Calculated properties

Formula & Space group & Theory & Calculated offset of the absorption onset above the band gap [eV] & Threshold energy for direct absorption of 10 per micrometer [eV] & Direct-transition absorption coefficient α(589 nm) [per μm] & Theoretical maximum power conversion efficiency of a 0.5 μm thick solar cell from direct absorption [%] \\
\hline
Na3Cr2TiS6 & C2/m & r2SCAN shifted to the HSE06 gap & 0.02 & 3.26 & 2.7 & 17.2 \\
SrCa2SnTe4 & P2/m & r2SCAN+rVV10 shifted to the HSE06 gap & 0.15 & 2.75 & 0.00 & 13.8 \\
Sr3Te2Se & Immm & r2SCAN+rVV10 shifted to the HSE06 gap & 0.71 & 3.43 & 0.00 & 2.2 \\
orthorhombic CsCeCuS$_{3}$ & Cmcm & r2SCAN+rVV10 shifted to the HSE06 gap & 0.18 & 2.25 & 3.8 & 20.5 \\